Computed values

[r2SCAN] monoclinic ZnPd8P2 (space group No. 12): avg. Bader vol. (Pd) = 15.8 Å³, avg. Bader vol. (Zn) = 12.1 Å³, avg. Bader vol. (P) = 11.8 Å³
[r2SCAN+rVV10] tetragonal InAu3Ba2Sb4 (space group No. 115): avg. Bader vol. (Ba) = 27.8 Å³, avg. Bader vol. (Au) = 26.9 Å³, avg. Bader vol. (In) = 24.2 Å³, avg. Bader vol. (Sb) = 28.8 Å³
[r2SCAN] orthorhombic AuCu3Ba2 (space group No. 69): avg. Bader vol. (Ba) = 27.6 Å³, avg. Bader vol. (Cu) = 22.4 Å³, avg. Bader vol. (Au) = 31.1 Å³
[r2SCAN] tetragonal InNi2CoC (space group No. 123): avg. Bader vol. (Co) = 10.8 Å³, avg. Bader vol. (Ni) = 10.9 Å³, avg. Bader vol. (In) = 15.5 Å³, avg. Bader vol. (C) = 8.4 Å³